Computed values

We ran r2SCAN shifted to the HSE06 gap on NaPd(SO4)2 [C2/m] and found that its theoretical blueshift of the absorption onset from the bandgap is 0.51 eV, its absorption threshold for vertical transitions at α = 10 μm⁻¹ is 2.78 eV, its absorption coefficient at 589 nm from direct transitions is 0.086 per μm and its ideal PCE at 0.5 μm absorber thickness (direct transitions only) is 9.9 %.